Simulation summary

According to DFT-LDA, triclinic Be₂SnSiSb₂As₂ (P1) (remark: doubtful: it includes the strain energy of another functional's geometry) has an energy of mixing from Be2SnSiAs4 and Be2SnSiSb4 in the I-4 structure of 14.24 meV/atom.